Calculated properties

With HSE06, we obtain for the B–Mg complex (B_Si–Mg_Si) in 4H-SiC (4H polytype, charge -1, spin 1, on the quasi-cubic site of Si and the quasi-cubic site of Si, about C1 symmetry, nucleus: C with 3 Si at 1.85 to 1.86 Å and 1 Mg at 2.16 Å, 3.53 Å from the atom with the most spin) (remark: the ground state is unsure) a smallest-magnitude principal component of the carbon-13 HFC tensor of -1.39 MHz, an intermediate-magnitude principal value of the ¹³C hyperfine tensor of -2.74 MHz, a ¹³C hyperfine tensor eigenvalue with the largest absolute value of 71.5 MHz and a core-polarization contribution to the ¹³C isotropic hyperfine coupling constant of -28.9 MHz.